Calculated properties

strontium palladium arsenide SrPd2As2 (I4/mmm, no. 139) by r²SCAN => bulk elastic modulus 80 GPa